Compound; Space group; Case; Method; Remark; Result
baddeleyite (zirconia); -; pair made of germanium on the zirconium site and a vacancy on the oxygen sublattice, charge -2, on the O site with 3 Zr at 2.05 to 2.16 Å, atom: Ge with 2 O at 1.96 to 1.98 Å, part of the defect; r2SCAN; the vacancy's electrons may be shared out unevenly; Bader charge of Ge (ground state) 0.65 e
quartz (silica); P3221, #154; pair made of germanium on the silicon site and a vacancy on the oxygen sublattice, charge +2, atom: Ge with 3 O at 1.67 to 1.69 Å, part of the defect; r2SCAN; -; Bader charge of Ge (ground state) 2.44 e
diamond-cubic germanium; -; pair made of a substitutional arsenic impurity and a substitutional gallium impurity, experimental lattice constants, q = 0; r2SCAN; -; "Bader charge of Ge (mean over 3 atoms 3.0 Å from the defect's centre) -0.09 e; Bader charge of Ge (mean over 3 atoms 3.1 Å from the defect's centre) 0.11 e; Bader charge of Ge (mean over 5 atoms 4.2 Å from the defect's centre) 0.00 e; Bader charge of Ge (mean over 3 atoms 5.0 Å from the defect's centre) 0.00 e"
Ta; Im-3m; Ge on Ta's site at the top of the slip by 1/2[1-11] on (110); r2SCAN; -; "Bader charge of Ge (on the site nearest the fault plane) -1.11 e; distance from Ge to its nearest atom (on the site nearest the fault plane) 2.768 Å; Bader charge of Ge (far from the fault) -1.07 e; distance from Ge to its nearest atom (far from the fault) 2.868 Å; relaxation volume (far from the fault) -2.9 Å³"